DFT results

formula  space group  method  result
YMgAu4  No. 12  r2SCAN  Y 4d projected DOS at the Fermi level (states/eV per Y atom) 0.73; Au 5d projected DOS at the Fermi level (states/eV per Au atom) 0.047
Zn2OSe  No. 122  r2SCAN shifted to the HSE06 gap  n⊥c (λ = 589 nm) 2.60; c-axis refractive index at 589 nm 2.64
K(IF5)2(HF2)  No. 140  r2SCAN  3p orbital population per K atom (occupied states) 6.0; occupied K 3p band center relative to the valence band maximum -9.73 eV; 1s orbital population per H atom (occupied states) 0.3; occupied H 1s band center relative to the valence band maximum -5.18 eV; 5p orbital population per I atom (occupied states) 1.8; occupied I 5p band center relative to the valence band maximum -5.87 eV
CaMg2Cu9  No. 166  r2SCAN  formation energy -0.1 eV/atom